First-principles data

When PbNiO3 in R3c is calculated with r2SCAN+U, the calculated Eg is 0.3 eV. When BaLaTi2N4 in P4/nmm is calculated with r2SCAN, the γ (most stable face and termination) is 0.26 J/m^2 and the work function ϕ of the energetically favoured termination of the easiest-to-form crystal face is 2.66 eV. When SiSe2 in P4_2/nmc is calculated with r2SCAN, the net magnetic moment μ is 0.0 Bohr magnetons per atom. When Mn2FeRh4Sn in Pmmn is calculated with r2SCAN, the ΔHf is -0.5 eV/atom. When Sr2CeRuO6 in P2_1/c is calculated with r2SCAN, the shear modulus is 56 GPa and the Young's modulus (Y) is 148 GPa. We ran r2SCAN on the (131) surface of ScIr3Ga2 in Cmmm and found that its surface energy per unit area is 1.6 J/m^2. When the Va_Si^{0} defect in Si39C41 in I-4m2 (Si-rich) is calculated with r2SCAN, the formation energy E_f is 6.1 eV. When Na4GeTe4 in P-421c is calculated with r2SCAN+rVV10, the calculated density is 3.93 g/cm3, the formation energy ΔEcp relative to the most competing phases is 14 meV/atom and the atomization energy per atom is 2.85 eV/atom. We ran HSE06 on LiCuMgSiO4 in C222_1 and found that its calculated minimum direct band gap is 3.68 eV, its calculated density is 3.48 g/cm3 and its formation energy ΔEcp relative to the most competing phases is 57 meV/atom. When Li6SbAs in I4_1/amd is calculated with r2SCAN, the ΔHf is -0.8 eV/atom. We ran r2SCAN on TlSc3S5 in P2_1/m and found that its shear modulus is 26 GPa and its Young's modulus (Y) is 65 GPa. When InAl4N5 in Pna2_1 is calculated with HSE06, the net magnetic moment μ is 0.0 Bohr magnetons per atom. When the Cd_Al defect in Al2GeSe in Pna2_1 is calculated with r2SCAN, against HSE06's band edges, the ionisation energy of the Cd acceptor (EA − E_VBM) is 0.68 eV and the depth of the defect's deepest level from the nearer band edge is 0.68 eV. We ran r2SCAN on Ta5Nb3C4 in P3m1 and found that its ΔHf is -0.7 eV/atom. When KCu9Al4 in I4/mcm is calculated with a learned potential, on a structure that the potential relaxed and DFT didn't, the mean atomic volume of the structure optimised with a machine-learned potential and not with DFT is 14.70 Å^3/atom, the MLIP formation energy (MLIP-relaxed structure, no DFT relaxation) is -0.073 eV/atom and the energy relative to competing phases from a machine-learning potential, on a geometry optimized with the potential but not with DFT is 115 meV/atom. When SrTa2O6 in I4/mmm (element: Cu) is calculated with the filling of voids (r2SCAN), the copper uptake in atoms per formula unit is 2. When CrRh2Ir4 in P-31m is calculated with r2SCAN, the maximum on-site magnetic moment is 2.24 μB, the saturation magnetic polarisation Js is 0.00 T, the Fermi-level spin polarization magnitude is 0.00 % and the energy of the lowest non-ferromagnetic order relative to the ferromagnetic state is -17 meV per magnetic atom. When Pd3Cu2S in P4_132 is calculated with r2SCAN, the calculated Eg is 0.0 eV. We ran r2SCAN on LaPt4Hg in F-43m and found that its shear modulus is 62 GPa and its Young's modulus (Y) is 165 GPa. When TaNi2Pt in I4/mmm is calculated with r2SCAN, the calculated density is 15.41 g/cm3, the formation energy ΔEcp relative to the most competing phases is 54 meV/atom, the atomization energy per atom is 6.22 eV/atom and the N(EF) is 0.36 per eV per atom. We ran r2SCAN on CuGeAsS in Pca21 and found that its shear modulus is 39 GPa and its Young's modulus (Y) is 101 GPa. We ran r2SCAN on beta-MgPd3 in Pm-3m and found that its net magnetic moment μ is 0.0 Bohr magnetons per atom. We ran r2SCAN on LaB3C3 in Pm-3n and found that its shear modulus is 215 GPa and its Young's modulus (Y) is 504 GPa. When Mg2Cd3TeSe4 in I-4m2 is calculated with r2SCAN+rVV10, the ΔHf is -0.9 eV/atom. When a neutral Cu vacancy in Ni4Cu4GaAl7 in P4/mmm is calculated with r2SCAN, the change in total supercell magnetisation on introducing a vacancy is 0.00 μB. We ran r2SCAN on the (130) surface of Li2CaAl2O2N2 in P42/m and found that its surface energy per unit area is 1.3 J/m^2. When the (113) surface of Zr4Mn3Fe3Co2 in Amm2 is calculated with r2SCAN, the surface energy per unit area is 2.3 J/m^2. When Sr3CuMgP2F3 in P-3m1 is calculated with r2SCAN, the ΔHf is -2.5 eV/atom. When Cd2InAsTe2 in Pmn21 is calculated with r2SCAN+rVV10, the ΔHf is -0.4 eV/atom. We ran r2SCAN on Fe3AlSb in I4/m and found that its mean atomic volume is 16 Å^3/atom. We ran G₀W₀@r2SCAN on OsSi2 in Cmce (start: r²SCAN) and found that its lowest direct r2SCAN+G0W0 bandgap is 1.43 eV and its offset of the smallest direct gap above the band gap in G0W0 starting from r2SCAN is 0.17 eV. We ran r2SCAN on the (001) surface of Rh3SnBi in Pnma (remark: on (001), C next to Rh, O to Rh and Sn) and found that its E_ads(dissociated CO2, adjacent fragments, r2SCAN) is -0.22 eV.